We ran MACE-MPA-0 (machine-learned potential) on AlCo5Ni6 (Immm) and found that its shear modulus (Hill average) is 99.33 GPa, its Young's modulus (Hill average) is 255.4 GPa, its Poisson's ratio (Hill average) is 0.286, its longitudinal speed of sound in a polycrystal is 6.280 km/s, its transverse speed of sound in a polycrystal is 3.440 km/s and its elastic Debye temperature is 511.8 K.
When 3R-tungsten disulphide (R3m) is calculated with r2SCAN+rVV10, the shear modulus (Hill average) is 42.05 GPa, the Young's modulus (Hill average) is 102.5 GPa, the energy relative to the trigonal prismatic (2H) structure is 1.06 meV/atom and the Poisson's ratio (Hill average) is 0.219. In the lab, WS2 (P63/mmc) shows a Young's modulus of 302.4 GPa (monolayer).
We ran SG4 on Hg2OSeTl4 (P2/m) and found that its shear modulus (Hill average) is 6.37 GPa, its Young's modulus (Hill average) is 17.14 GPa, its Poisson's ratio (Hill average) is 0.346, its longitudinal speed of sound in a polycrystal is 1.641 km/s, its transverse speed of sound in a polycrystal is 0.796 km/s and its elastic Debye temperature is 88.64 K.
We ran SevenNet-l3i5 (machine-learned potential) on Ag5AlMn (P4/mmm) (remark: doubtful: it relaxed to a cell whose proportions differ from the given one's by over 8%) and found that its shear modulus (Hill average) is 22.98 GPa, its Young's modulus (Hill average) is 63.44 GPa, its highest zone-centre vibration of the computed cell is 272.4 cm⁻¹, its Poisson's ratio (Hill average) is 0.380, its longitudinal speed of sound in a polycrystal is 3.855 km/s and its transverse speed of sound in a polycrystal is 1.694 km/s.
When AsCdInTe (R3m) is calculated with SG4, the shear modulus (Hill average) is 18.32 GPa, the Young's modulus (Hill average) is 48.70 GPa, the elastic constant C11 is 75.16 GPa, the elastic constant C12 is 33.83 GPa, the elastic constant C13 is 31.04 GPa and the elastic constant C33 is 84.92 GPa.
When InNb2Ni2 (P4/mbm) is calculated with MACE-MPA-0 (machine-learned potential), the shear modulus (Hill average) is 58.77 GPa, the Young's modulus (Hill average) is 157.9 GPa, the elastic constant C11 is 229.4 GPa, the elastic constant C12 is 114.9 GPa, the elastic constant C13 is 151.5 GPa and the elastic constant C33 is 216.4 GPa.
When BeAg2SnS4 (I-42m) is calculated with r²SCAN, the shear modulus (Hill average) is 22.10 GPa, the Young's modulus (Hill average) is 59.70 GPa, the elastic constant C11 is 80.19 GPa, the elastic constant C12 is 59.60 GPa and the elastic constant C13 is 55.62 GPa.
We ran PET-MAD-S 1.6 (machine-learned potential) on GeK2PbSnTe4 (Cm) and found that its shear modulus (Hill average) is 10.76 GPa, its Young's modulus (Hill average) is 27.35 GPa, its Poisson's ratio (Hill average) is 0.271, its longitudinal speed of sound in a polycrystal is 2.565 km/s, its transverse speed of sound in a polycrystal is 1.438 km/s and its elastic Debye temperature is 145.7 K.
When SSeTe4Zn6 (Cm) is calculated with r²SCAN, the shear modulus (Hill average) is 16.58 GPa, the Young's modulus (Hill average) is 42.44 GPa, the Poisson's ratio (Hill average) is 0.279, the longitudinal speed of sound in a polycrystal is 3.229 km/s and the transverse speed of sound in a polycrystal is 1.786 km/s.
When inverse Heusler CoFe2Si (F-43m) is calculated with MACE-MPA-0 (machine-learned potential), the shear modulus (Hill average) is 98.73 GPa, the Young's modulus (Hill average) is 257.3 GPa, the elastic constant C11 is 295.8 GPa, the elastic constant C12 is 179.2 GPa, the elastic constant C44 is 140.6 GPa and the Poisson's ratio (Hill average) is 0.303.
We ran PET-OMAD-S (machine-learned potential) on As2SiZr6 (P-62m) (in the Zr6SiSb2 lattice) and found that its shear modulus (Hill average) is 49.60 GPa, its Young's modulus (Hill average) is 124.7 GPa, its elastic constant C11 is 152.5 GPa, its elastic constant C12 is 54.54 GPa, its elastic constant C13 is 58.92 GPa and its elastic constant C33 is 123.5 GPa.
When Al3Cu3Rh (R3m) is calculated with PET-OMat-S (machine-learned potential), the shear modulus (Hill average) is 46.94 GPa, the Young's modulus (Hill average) is 124.7 GPa, the elastic constant C11 is 179.7 GPa, the elastic constant C12 is 94.04 GPa, the elastic constant C13 is 73.57 GPa and the elastic constant C33 is 251.7 GPa.